DFT results

| compound | symmetry | method | calculated band-gap energy [eV] |
|---|---|---|---|
| Ga4Al2O9 | C2/m, monoclinic | an optimally tuned hybrid with spin-orbit coupling | 5.85 |